Computed values

compound; space group; theory; remark; highest phonon wavenumber at q = 0 (without LO–TO splitting) [1/cm]
ZnCd2Mg2Se5; Imm2, #44; GGA-PBEsol; without LO-TO splitting; 293